First-principles data

## nickel hydride (P42/mmc)
PET-OMAD-S (machine-learned potential) results
average volume per atom: 7 Å3/atom